hexagonal La2O3 (P-3m1), Y on La's site, net spin 0 μB at charge 0 and 1 μB at charge -1 by HISS (remark: from an extrapolated curve; such values missed their lab check) → relaxation energy (charge -1, from the geometry of charge 0) 0.87 eV, Huang Rhys factor (charge -1, from the geometry of charge 0) 29
clean β-Si3N4(0001) slab, surface N atom (bonded to 2 Si, and to Al of the adsorbate; 0.4 Å below the adsorbate-free surface's top heavy atom; one of 3 alike) beside reacted AlMe3 (split into Al (on N) and 3 × CH3 (on Si)), at a coverage of 0.67/nm² by r2SCAN+rVV10 (remark: the surface is metastable, as it has a lower form; other products may be lower) → shortest bond length N-Si 1.73 Å, longest bond length N-Si 1.74 Å, bond length N-Al (to the adsorbate) 1.87 Å